DFT results

Task: estimate the r2SCAN+U result for CsCuAlF6 in Imma.
Answer: heat of formation -3.10 eV atom⁻¹